Formula  Space group  Functional  Bulk elastic modulus [GPa]
SnB2O3Cl2  P31m, trigonal  rVV10  92
Pb3SnSe2S2  C2/m, monoclinic  PBEsol  56